{"compound": "Zr2Ti2BiSb", "space_group": "I4mm", "method": "PBEsol", "remark": "without LO-TO splitting", "ω_max(Γ) [cm⁻¹]": 294}
{"compound": "MoP2", "space_group": "Cmc21", "system": "Pd substituting for Mo, 1 in 12", "method": "r2SCAN-L", "average DOS within approximately ±0.4 eV of the Fermi level [states/eV per atom]": 0.237}
{"compound": "Mg4Pt2Ag", "space_group": "R-3m", "system": "(10-11) surface, 11.5 Å film", "method": "r2SCAN", "remark": "doubtful", "average DOS within approximately ±0.2 eV of the Fermi level [states/eV per atom]": 0.347}
{"compound": "BeCdMg₂S₄", "space_group": "R3m", "system": "substitutional indium on the cadmium site (In_{Cd}) (site 1 of 2), 1-in-6 replacement", "method": "SevenNet-0+D3(BJ) (machine-learned potential)", "substitution energy E_sub [eV]": 0.00}
{"compound": "Cu₂GaO₄Y", "space_group": "Imm2", "method": "SevenNet-l3i5 (machine-learned potential)", "volume per atom [Å³ per atom]": 13.5}
{"compound": "GaHf₅", "space_group": "Cmmm", "system": "(010) facet, film 19.6 angstroms in thickness", "method": "HSE06", "WF [eV]": 4.01}
{"compound": "FePd₄Pt₄", "space_group": "I4/mmm", "system": "(100) facet, film 8.2 angstroms in thickness", "method": "PBEsol", "E_surf [J m-2]": 2.33}
{"compound": "Cr3Si-type trimolybdenum silicide", "system": "substitutional lanthanum on the molybdenum site (La_{Mo}), 1-in-24 replacement", "method": "r2SCAN", "substitution energy E_sub [eV]": 3.81}
{"compound": "Ti6Bi2N", "space_group": "P-3m1", "system": "(0001) surface, 4.8 Å film", "method": "HISS", "calculated Eg [eV]": 0.00}
{"compound": "In₂Ti₃", "space_group": "R3̄m", "system": "(0001) facet, film 9.8 angstroms in thickness", "method": "r2SCAN", "magnetic moment [Bohr magnetons per atom]": 0.55}
{"compound": "thallium astatide", "space_group": "Fm3̄m", "system": "(001) facet, film 14.0 angstroms in thickness", "method": "HLE17", "calculated Eg [eV]": 3.04}
{"compound": "Cd₃S₃SeZn", "space_group": "Amm2", "method": "HSE06", "calculated widest DOS gap near the Fermi level EF [eV]": 1.809, "calculated ε(lowest unoccupied) − ε(highest occupied) [eV]": 1.809}
{"compound": "HgMgTe₂", "space_group": "Pmn2₁", "system": "substitutional indium on the mercury site (In_{Hg}), 1-in-8 replacement", "method": "TM", "remark": "doubtful: it includes the strain energy of another functional's geometry", "substitution energy E_sub [eV]": 0.37}
{"compound": "MnCoRh2Al4", "space_group": "I4mm", "method": "PBEsol", "ΔEf [eV atom⁻¹]": -0.75}
{"compound": "O₁₂Sr₃Ta₄", "space_group": "Im3̄", "system": "substitutional calcium on the strontium site (Ca_{Sr}), 1-in-6 replacement", "method": "r2SCAN+SOC", "average DOS within approximately ±0.4 eV of the Fermi level [states/eV per atom]": 0.169}
{"compound": "SSe₃W₂", "space_group": "P3m1", "system": "substitutional molybdenum on the tungsten site (Mo_{W}) (site 4 of 4), 1-in-12 replacement", "method": "r2SCAN+rVV10", "cell parameter a [Å]": 3.266, "c lattice constant [Å]": 25.95, "⟨d⟩ from the doped site to its 6 NNs [Å]": 2.523, "relative change in volume per atom [%]": -0.032}
{"compound": "Br₆Cs₂IrK", "space_group": "Fm3̄m", "method": "r2SCAN", "calculated widest DOS gap near the Fermi level EF [eV]": 1.935, "calculated ε(lowest unoccupied) − ε(highest occupied) [eV]": 1.935}
{"compound": "CuGaY₂", "space_group": "P4/mmm", "system": "(110) facet, film 12.1 angstroms in thickness", "method": "r2SCAN+SOC", "WF [eV]": 3.51}
{"compound": "CuMnNi₂", "space_group": "I4/mmm", "system": "(100) facet, film 7.2 angstroms in thickness", "method": "PBEsol", "calculated Eg [eV]": 0.00}
{"compound": "C₂SSbZr₄", "space_group": "P6̄m2", "system": "(112̄0) facet, film 5.1 angstroms in thickness", "method": "r2SCAN", "average nearest-neighbor distance [Å]": 2.357, "vertical distance between the film's topmost and bottommost nuclei [Å]": 4.177, "shortest interatomic distance d_min [Å]": 2.166}
{"compound": "Sb2STe2", "space_group": "Cm", "system": "Br substituting for S (3-fold site), 1 in 6", "method": "r2SCAN+D3(BJ)", "remark": "doubtful", "M_tot per cell [μB]": 0.334, "maximum local spin moment [μB]": 0.035}
{"compound": "Au₃TiZn₂", "space_group": "P4/mmm", "system": "substitutional lithium on the zinc site (Li_{Zn}), 1-in-8 replacement", "method": "HSE06", "average DOS within approximately ±0.4 eV of the Fermi level [states/eV per atom]": 0.339, "spin polarization near EF [%]": 9.94, "M_tot per cell [μB]": 4.625, "maximum local spin moment [μB]": 0.971}
{"compound": "cubic rhenium trioxide", "space_group": "Pm3̄m", "method": "HSE06", "average DOS within approximately ±0.4 eV of the Fermi level [states/eV per atom]": 0.203}
{"compound": "ScIrRuAs2", "space_group": "F222", "method": "rSCAN", "remark": "doubtful: it includes the strain energy of another functional's geometry", "energy relative to the composition-weighted average of ScRu₂As₂ and ScIr₂As₂ in their I4/mmm forms [meV per atom]": -22.68}